Calculated properties

formula & symmetry & case & method & result \\
\hline
BaMgBiH & P3m1 & (11-20) facet, 4.8 Å thin film & HISS & calculated smallest direct gap 1.898 eV \\
Pb4SnS5 & I4/m & (110) facet, 13.1 Å thin film & r2SCAN+rVV10 & ionization potential 4.5 eV \\